First-principles data

Task: estimate the B3LYP-D4/C-PCM result for the TS2 structure on the Sn–O cleavage pathway of Sn(OH)₂F-OSn(OH)₃ (a molecular model of SnO₂) reacting with HF in water (3 further explicit waters, etchant at 1 mol/L, a path on which the metal first binds the new group; at this point: Sn-O breaks and H transfer).
Answer: length of the Sn–O bond to the leaving group 3.114 Å and modulus of the imaginary frequency ωi 57 cm-1

Q: What does B3LYP-D4/C-PCM give for the 2nd TS for Sn-O cleavage with HF₂⁻(aq) as the etching species and the Sn(OH)-OSnOH cluster standing in for SnO (3 further explicit waters, etchant at 1 mol/L, a path on which the metal first binds the new group; at this point: Sn-F forms and Sn-O breaks)?
A: The length of the Sn–O bond to the leaving group is 2.162 Å, the modulus of the imaginary frequency ωi is 60 cm-1, the forming Sn–F bond distance is 3.001 Å and the forming bond–leaving group bond angle is 57 deg.